Calculations on W3Mo3Rh2 [P-4m2] with r2SCAN meta-GGA yield a cell volume per atom of 15.2 Å³ per atom.
With r2SCAN meta-GGA, we obtain for AlNi7 [I4/mmm] (under biaxial strain of +1.5% in the (100) plane) a cell volume per atom of 10.9 Å³ per atom.
With DFT (PBEsol), we obtain for wolframite-type MoNiO4 (ε_[100] = +2.4%, uniaxial) (remark: not the ground state) a cell volume per atom of 10.3 Å³ per atom.
With DFT (PBEsol), we obtain for KClF6 [R-3] (remark: doubtful: two programs disagree under PBEsol) a cell volume per atom of 14.7 Å³ per atom.